Task: estimate the PBEsol ΔSCF on r2SCAN geometries result for substitutional Pd on the Zr site in monoclinic zirconia (P2$_{1}$/c, No. 14) (charge -2, atom: Zr with 7 O at 1.96 to 2.30 Å, 4.1 Å from the defect) (remark: such values missed their lab check, which had only other elements).
Answer: ΔE$_{B}$(Zr 3d) relative to the perfect crystal -0.65 eV